Computed values

a-HfO2 with a surface OH coverage of 6.7 per nm², reaction [C4H9S]* + HfCp(OMe)3 → OMe* + [C4H9S]Hf(C5H5)(OMe)2 (HfCp(OMe)3 = (cyclopentadienyl)trimethoxohafnium) at a full inhibitor layer of butanethiol (bound by BuSH + OH* → C4H9S* + H2O; 3.3 per nm²), 1.19 nm² surface unit cell; rev-vdW-DF2//r2SCAN+rVV10 (remark: not checked against measurements; from a constrained structure, not a true saddle; one patch of a glass that a learned potential made); ΔETS (vs. separated reactants) -0.16 eV; ΔE‡ (from the adsorbed state) 0.49 eV